Computed values

SbNb2AsO10 (Pm), +3.6% biaxial strain in the (001) plane by r²SCAN => lattice parameter along the a axis 3.992 Å, lattice parameter b 3.863 Å, lattice parameter c 12.44 Å, density 4.699 g cm⁻³, mean nearest-neighbour distance 1.887 Å, shortest As–neighbor distance in the first coordination shell 1.716 Å